crystal & space group & system & experiment & method & remark & result \\
\hline
Co1 F6 Li1 Pb1 & P321, #150 & - & - & PBE+U & - & net magnetic moment μ 0.1 Bohr magnetons per atom \\
NbReS4 & - & sheet, +4.8% biaxial strain in its plane & - & HSE06@PBE & - & computed Eg 1.0 eV \\
O6 Pb2 Sn1 Ti1 & P4/mmm, #123 & - & - & r2SCAN & - & computed Eg 2.2 eV \\
ScInN2 & C2/m & - & - & PET-MAD-S 1.6 (machine-learned potential) & - & G_VRH 118.5 GPa; VRH Young's modulus 295.1 GPa \\
rocksalt LiCl & - & - & band gap 9.5 eV (NaCl structure, approximate value) & PBE0 & - & computed Eg 8.7 eV \\
Ga2AlPAs2 & P3m1 & - & - & GFN1-xTB (tight binding) & without LO-TO splitting & ω_max(Γ) 392 cm-1 \\
Ge1 Sb2 Se4 & R3̄m, #166 & - & - & PBEsol & - & volume per atom 23 Å3/atom \\
Sb2 Se2 Te1 & - & two-dimensional structure, +3% in-plane biaxial strain & - & rev-vdW-DF2 & - & E_strain 13.77 meV/atom; average in-plane stress (tensile positive) 2.311 N/m \\
B6Sb & R-3m & - & - & PET-OMAD-S (machine-learned potential) & - & K0 157 GPa \\
Mo3 S7 Te1 W1 & P3m1, #156 & under biaxial strain of -1% in the (0001) plane & - & MACE-MPA-0+D3(BJ) (machine-learned potential) & - & volume per atom 18 Å3/atom \\
LuNi2B2C & I4/mmm & +3.6% biaxial strain in the (110) plane & - & PET-OMAD-S (machine-learned potential) & - & volume per atom 11 Å3/atom \\
Al1 Ga1 In1 Sc1 Se6 & R3, #146 & - & - & SevenNet-0 (machine-learned potential) & - & K0 67 GPa \\
Ge1 O4 Si1 & P2₁, #4 & - & - & PBEsol & - & computed Eg 4.4 eV \\
GaB3P2Sb2 & R3m & - & - & SevenNet-l3i5 (machine-learned potential) & without LO-TO splitting & ω_max(Γ) 815 cm-1 \\
Ge1 Si7 & P4̄3m, #215 & under biaxial strain of -0.75% in the (001) plane & - & LDA & without LO-TO splitting & ω_max(Γ) 509 cm-1 \\
cubic perovskite PbHfO₃ & - & - & - & PBE & - & conduction-band effective mass 0.28 m_0 \\